HSEsol gives Li2BrCl (space group P4/mmm) (remark: doubtful: it includes the strain energy of another functional's geometry) a LiCl–LiBr mixing energy (Fm-3m endmembers as reference) of 16.95 meV atom⁻¹.